Calculated properties

According to HSE06 (relaxed in HSE06) + transition-state theory with r²SCAN prefactors, oxygen vacancy in amorphous indium–zinc oxide (In:Zn atomic ratio 2:1) (168-atom supercell, sample 7) (remark: a learned potential made the glass; not checked against measurements; corrected for the glass's own relaxation) has a log D$_{0}$ (base 10, D$_{0}$ in cm²/s) from the Arrhenius relation D = D$_{0}$ exp(-E$_{a}$/kT), q = +2, 100 to 400 °C of -1.7.